Calculated properties

compound, symmetry, case, method, remark, result
low quartz (silicon dioxide), -, "defect pair of an aluminum atom occupying a silicon lattice site and a carbon atom occupying a silicon lattice site, charge +1, spin 1, about C1 symmetry, nucleus: O with 1 Si at 1.68 Å and 1 Al at 1.81 Å, 4.07 Å from the atom with the most spin", PBEsol on HSE06 geometries, -, isotropic ¹⁷O hyperfine coupling a -8.04 MHz; axial ¹⁷O hyperfine coupling b (A∥ = a + 2b) -33.0 MHz; quadrupole coupling eQVzz/h of ¹⁷O -5.54 MHz; net spin on the atom (in its Voronoi cell) 0.440 electrons
the gas-phase dissociation IrOCl⁻ → IrO + Cl⁻, -, -, ωB97M-V//ωB97X-D3(BJ), "not checked against measurements; unsure, as CCSD(T) disagrees; a ground state's spin is unsure", dissociation energy at 0 K 3.10 eV
transition state in the aqueous cleavage of the Si-N bond of Si(OH)3-NHBH2 (a cluster model of SiBN) by H3PO4, -, "3 further explicit waters, etchant at 1 mol/L, direct path with no adduct; at this point: Si-O forms and Si-N breaks", ωB97M-V/SMD//B3LYP-D4, -, Si-N Wiberg bond order (bond to the leaving group) 0.46; intrinsic atomic orbital charge on the central Si 1.89 e; intrinsic atomic orbital charge on the leaving N -0.85 e; Si-O Wiberg bond order (forming bond) 0.18
InAl7N8, Cm, "Ru on Al's site, an ordered alloy, on the 4b site with 4 N neighbours at a mean 1.90 Å", DFT-r2SCAN, this charge state isn't settled, Bader charge of the Ru atom (defect charge -1) 0.72 e
"polar orthorhombic (Pca21) HfO2 with Al on 12.5% of the cation sites, Ti on 6.25% of the cation sites and compensating vacancies on 3.12% of the O sites", -, "stress-free, one quasi-random Hf26Al4Ti2O62 cell", r2SCAN+rVV10, the polar phase is strongly distorted, mean Born effective charge of Al 3.34 e; mean Born effective charge of Hf 5.13 e; mean Born effective charge of Ti 5.10 e; mean Born effective charge of O -2.53 e
added chlorine atom in amorphous Ta36Si14N50, -, "in one cell, at the most stable site, with nearby atoms Ta 2.52, Ta 2.54, Ta 2.75, N 2.84, Ta 2.86, N 2.87, N 2.88 Å away, without zero-point energy", DFT-r2SCAN, "not checked against measurements; a most stable site has a host atom moved to another place, and a lower one may have been missed; a learned potential made the glass", "solution energy at the most stable site (per atom, from Cl2 gas) -1.72 eV"
gaseous TiCp(NMe2), -, name: (cyclopentadienyl)(dimethylamido)titanium, ωB97M-V//ωB97X-D3(BJ), "the singlet is spin-contaminated, so the true gap is probably about twice this", electronic energy of the singlet relative to the triplet 0.29 eV
corundum (aluminium oxide), -, "phosphorus atom occupying an aluminum lattice site, M_tot = 0 μ_B at q = 0, M_tot = 1 μ_B at q = -1", DFT-HSE06, such values missed their lab check, "relaxation energy (charge 0, from the geometry of charge -1) 2.56 eV; Huang Rhys factor (charge 0, from the geometry of charge -1) 45; effective phonon energy (charge 0, along the 0/-1 configuration coordinate) 52 meV; effective phonon energy (charge -1, along the 0/-1 configuration coordinate) 46 meV; emission width at 0 K (hole capture at charge -1) 0.65 eV"
"hydroxylated ZrO2(-111) in the monoclinic phase, with 4.5 bridging OH/nm²", -, "reaction O-[C3H9Si]* + Hf(NMe2)4 → O-Hf(NMe2)3* + [C3H9Si]NMe2 (Hf(NMe2)4 = tetrakis(dimethylamido)hafnium) at a full inhibitor layer of (dimethylamino)trimethylsilane (bound by SiMe3(NMe2) + H* → SiC3H9* + C2H7N; 3.0 per nm²), cell footprint 1.33 nm², gas pressure set to 10 Pa", transition-state theory on optB88-vdW//r2SCAN+rVV10, "not checked against measurements; from a constrained structure, not a true saddle; the final products' energy is unknown; with estimated vibrations", "log10 of the net rate per site in s⁻¹, ignoring competing reactions (150 °C) -50.4; log10 of the net rate per site in s⁻¹, ignoring competing reactions (250 °C) -42.3; log10 of the net rate per site in s⁻¹, ignoring competing reactions (350 °C) -36.8"
reaction Si2H6* → 2 SiH3* on Sc/Si-terminated ScSi(010) (axes c < a < b), -, -, rev-vdW-DF2, "the barrier may be too low, as DFT didn't follow the whole path; an earlier saddle may be higher; the saddle is mainly another motion than the bond's breaking", Si-Si distance in the transition state (breaking bond) 3.72 Å; magnitude of the transition state's imaginary frequency (rigid slab) 34 cm-1; net Bader charge on the adsorbate in the transition state -1.42 e; zero-point correction to the forward barrier -0.05 eV
CH3C(CH2)CH3(a) → CH3C(CH2)CH2(a) + H(a) on the Mo(111) facet, -, -, rev-vdW-DF2, this method missed its lab check, activation barrier from the adsorbed reactant 0.21 eV; energy of the transition state relative to the gas-phase reactant -1.17 eV
InGaZnO4 in the amorphous phase, -, "O atom (bonded to 2 In, 1 Ga and 1 Zn at 2.02 to 2.16 Å), defect-free, melt-quenched sample 6", LAK on r2SCAN geometries, such values missed their lab check; a learned potential made the glass, quadrupole coupling C_Q of ¹⁷O -2.84 MHz